Calculated properties

Crystal	System	Method	Remark	Aluminum 2p3/2 core-electron binding energy shift (ΔCEBE) from the same level in the substrate [eV]
surface-hydroxylated (0001) α-Al2O3 (areal density of bridging OH = 15.3 nm⁻²)	surface Al atom (bonded to 5 O; 1.4 Å below the adsorbate-free surface's top heavy atom) beside intact adsorbed WF6, adsorbed at a surface density of 0.73 × 10¹⁴ per cm²	PBEsol ΔSCF on r2SCAN+rVV10 geometries	its lab check passed, but had no case like this; a bond of the surface opens	0.49